- Pt(111) (clean surface), ordered monolayer of the amine C18H39N (R-NH2 → RNH2*, R = octadecyl), surface density 5 molecules per nm², 1 in each cell: rev-vdW-DF2 no. of gauche bonds in tails 0 per cell, average number of bonds between adsorbate and surface, Nb 1 per molecule, adsorbate–surface N–Pt bond length 2.17 angstrom
- bare Ni(111), ordered monolayer of the phosphonic acid C11H23O3P (R-PO(OH)2 → RPO3H* + ½ H2, R = undec-10-enyl), 4.81 molecules per nm², 1 per cell: rev-vdW-DF2 no. of gauche bonds in tails 0 per cell, average number of bonds between adsorbate and surface, Nb 2 per molecule, mean bond length between adsorbate O and surface Ni 1.97 angstrom
- rutile GeO2, clean (110) surface, ordered monolayer of the alcohol C12H26O (R-OH → RO* + H*, R = dodecyl, H* on a surface anion), surface density 4.2 molecules per nm², 3 in each cell: rev-vdW-DF2 (remark: sensitive to the slab's thickness; protons moved, so the layer isn't quite the equation's product) no. of gauche bonds in tails 0 per cell, average number of bonds between adsorbate and surface, Nb 1 per molecule, mean bond length between adsorbate O and surface Ge 1.97 angstrom
- 4H-polytype SiC(0001) with every topmost Si atom bearing one OH, ordered monolayer of the aminosilane C15H36N2Si (O-H* + R-SiMe2(NMe2) → O-SiMe2R* + HNMe2, R = 11-aminoundecyl), surface density 2.04 molecules per nm², 1 in each cell: rev-vdW-DF2 (remark: on the hexagonally stacked one of this polytype's two terraces) no. of gauche bonds in tails 0 per cell, average number of bonds between adsorbate and surface, Nb 1 per molecule, adsorbate–surface Si–O bond length 1.68 angstrom
- Al(111) (clean surface), ordered monolayer of the phosphonic acid C4H11O3P (R-PO(OH)2 → RPO3H* + ½ H2, R = butyl), surface density 3.63 molecules per nm², 1 in each cell: rev-vdW-DF2 no. of gauche bonds in tails 0 per cell, average number of bonds between adsorbate and surface, Nb 2 per molecule, mean bond length between adsorbate O and surface Al 1.94 angstrom